Computed values

Crystal	System	Method	Remark	E_form (ref. CH4(g), H2O(g), H2(g)) [eV]
acac adsorbed on Co/Si-terminated CoSi2(110)	acac: acetylacetonate	RPBE//rev-vdW-DF2	the same calculation in rev-vdW-DF2 missed its lab check	5.87